S7 Se1 Ti2 Zr2 [Cm] | rev-vdW-DF2 | energy of mixing ΔE_mix (reference states: ZrTiSe4 and ZrTiS4, both in space group P2/m): -1.765 meV per atom